## CdCsH4K in Cmcm, #63
r2SCAN results
me*: 0.58 mₑ

## Cu2AuPS4 in I-42m
r2SCAN results
me*: 0.22 mₑ

## Na2ScCrS4 in P2/m
r2SCAN results
me*: 1.20 mₑ

## Tl2TcBr5Cl in I4mm
r2SCAN+rVV10 results
me*: 1.40 mₑ